Calculated properties

At the PBEsol level, tetragonal Li4SrSe2I2 [P4/mmm] (remark: without LO-TO splitting) shows a top optical phonon of 412 cm⁻¹.